Crystal	Space group	System	Method	Result	expt.
C14 Be2Mo	P63/mmc	-	r2SCAN meta-GGA	ρ 6.09 g/cc; decomposition energy ΔEd (compound minus competing phases) -108 meV/atom; cohesive energy Ec 4.74 eV per atom; DOS at the Fermi level 0.32 per eV per atom	density = 6.058 g/cm³ (X-ray density)
CuAuF7	Imma	-	DFT (PBE)	ρ 4.44 g/cc; decomposition energy ΔEd (compound minus competing phases) -29 meV/atom; cohesive energy Ec 2.75 eV per atom	-
tetragonal Ni4Fe3As4	I-42m	-	r2SCAN meta-GGA	ρ 7.01 g/cc; decomposition energy ΔEd (compound minus competing phases) 62 meV/atom; cohesive energy Ec 4.17 eV per atom; DOS at the Fermi level 0.21 per eV per atom	-
cubic ordered RbI0.25Br0.75	Pm-3m	-	rev-vdW-DF2	ρ 3.42 g/cc; decomposition energy ΔEd (compound minus competing phases) 14 meV/atom	-
rhombohedral YbBaTe2	R-3m	-	DFT (PBE)	ρ 6.31 g/cc; decomposition energy ΔEd (compound minus competing phases) 24 meV/atom; cohesive energy Ec 3.75 eV per atom; DOS at the Fermi level 0.59 per eV per atom	-
monoclinic SbTe4SI3	P21/m	-	r2SCAN+D4	ρ 5.35 g/cc; decomposition energy ΔEd (compound minus competing phases) 8 meV/atom	-
LiF3	I-4m2	no spin	DFT (PBE)	ρ 1.73 g/cc; cohesive energy Ec 2.69 eV per atom	-
monoclinic CoBeF5	C2/c	-	r2SCAN+U	ρ 3.13 g/cc	-
K2PdBr3F3	Fmm2	-	r2SCAN+rVV10	ρ 3.88 g/cc; cohesive energy Ec 3.14 eV per atom	-
rhombohedral VAl3O6	R-3	-	DFT (PBE)	ρ 4.16 g/cc; decomposition energy ΔEd (compound minus competing phases) 24 meV/atom; cohesive energy Ec 6.22 eV per atom	-
RbHgFeF6	F-43m	-	r2SCAN+U	ρ 4.99 g/cc; decomposition energy ΔEd (compound minus competing phases) 41 meV/atom	-
orthorhombic AgCs4Cl5	Amm2	-	r2SCAN+rVV10	ρ 4.23 g/cc; decomposition energy ΔEd (compound minus competing phases) 26 meV/atom; cohesive energy Ec 3.27 eV per atom	-